## K2Fe3PdO6 [R-3m]
r²SCAN results
magnetic moment: 0.3 μ_B/atom